HSE06 predicts that a substitutional Os impurity at the Si site (Os_Si) in beta-Si3N4 (charge +2, spin 1, about Cs symmetry, nucleus: Os with 4 N at 1.81 to 1.89 Å, part of the defect and with the most spin) (remark: transition-metal guests' couplings missed their lab check; the ground state is unsure; much of the isotropic part may be the PAW potential's error; the PAW potential made test molecules' isotropic parts too large; the orbital term is left out, and may be large; the isotropic part lacks core polarization; in a test radical the isotropic part was over 25% off the all-electron value) has a ¹⁸⁹Os isotropic hyperfine coupling constant of -247 MHz.
HSE06 gives a substitutional Os impurity at the Si site (Os_Si) in α-quartz SiO2 (charge -1, spin 3/2, about C2 symmetry, nucleus: Os with 4 O at 1.93 to 1.94 Å, part of the defect and with the most spin) (remark: transition-metal guests' couplings missed their lab check; much of the isotropic part may be the PAW potential's error; the PAW potential made test molecules' isotropic parts too large; the orbital term is left out, and may be large; the isotropic part lacks core polarization; in a test radical the isotropic part was over 25% off the all-electron value) a ¹⁸⁹Os isotropic hyperfine coupling constant of -343 MHz.